Simulation summary

When IrCl(CO)3 + Al(N(CH3)2)3 → Ir(N(CH3)2)(CO)3 + Al(N(CH3)2)2Cl (ligand exchange, gas phase) is calculated with ωB97X-D3(BJ), the new Ir–N bond length in the first product is 1.98 angstrom, the MBO of the newly formed Ir–N bond in product 1 is 0.78, the partial atomic charge (Hirshfeld) on Ir in product 1 is 0.05 e, the r(Al–Cl) for the bond formed in the second product is 2.10 angstrom, the Mayer bond order between the newly bonded Al and Cl atoms in the second product is 1.13 and the Hirshfeld partial charge q(Al) in the second product is 0.57 e.

When the gas-phase ligand exchange Ir(acac)(cod) + SiH3N(CH3)2 → Ir(N(CH3)2)(cod) + SiH3OC(CH3)(CHC(CH3)(O)) (acac: acetylacetonate, cod: 1,5-cyclooctadiene) is calculated with ωB97X-D3(BJ), the new Ir–N bond length in the first product is 1.94 angstrom, the MBO of the newly formed Ir–N bond in product 1 is 0.84 and the partial atomic charge (Hirshfeld) on Ir in product 1 is 0.25 e.